Simulation summary

Crystal, System, Theory, Remark, Isotropic ¹⁴N hyperfine coupling a [MHz], Axial ¹⁴N hyperfine coupling b (A∥ = a + 2b) [MHz], Quadrupole coupling eQVzz/h of ¹⁴N [MHz], Net spin on the atom (in its Voronoi cell) [electrons]
AlN, "complex of a germanium substitutional on aluminum and a hydrogen interstitial, charge -1, spin 1/2, about Cs symmetry, nucleus: N with 3 Al at 1.85 to 1.87 Å and 1 Ge at 2.10 Å, 2.1 Å from the atom with the most spin", PBEsol on HSE06 geometries, this charge is never the stable one, 53.3, 5.18, 1.22, 0.120